Simulation summary

At the transition-state theory on optB88-vdW//r2SCAN+rVV10 (no better than guessing on published processes) level, the initial uptake of MoCl5 after the inhibitor (dimethylamino)trimethylsilane (100 Pa; a full layer wherever it stays) on bare NiSi(010), in the setting Pnma, whose b is the shortest axis versus amorphous SiO2 with 4.1 OH per nm² (p_precursor = 10 Pa) (remark: r2SCAN+rVV10 missed its lab check on sticking probabilities; first steps on ideal surfaces, not a film's selectivity; one patch of a glass that a learned potential made; the slab has a lower form; this approach missed its lab check on selectivity; uptake on NiSi(010) may be too high) shows a log10(rate on NiSi(010) / rate on SiO2) at 250 °C of 13.7.